Computed values

Task: estimate the transition-state theory on rev-vdW-DF2//r2SCAN+rVV10 (no better than guessing on published processes) result for the initial uptake of MoO2Cl2 with no inhibitor on Si(110), with one H on each top Si atom versus amorphous HfO2 with 6.7 OH per nm² (precursor partial pressure 10 Pa) (remark: this method missed its lab check on sticking probabilities; first steps on ideal surfaces, not a film's selectivity; one patch of a glass that a learned potential made; the limits are for a further step that takes 1 s or no time; this approach missed its lab check on selectivity; uptake on H-terminated Si(110) is rough).
Answer: lower limit of log10 of the uptake rate on H-terminated Si(110) over that on HfO2 (250 °C) -11.4, lower limit of log10 of the uptake rate on H-terminated Si(110) over that on HfO2 (400 °C) -9.8, upper limit of log10 of the uptake rate on H-terminated Si(110) over that on HfO2 (250 °C) -10.0 and upper limit of log10 of the uptake rate on H-terminated Si(110) over that on HfO2 (400 °C) -8.7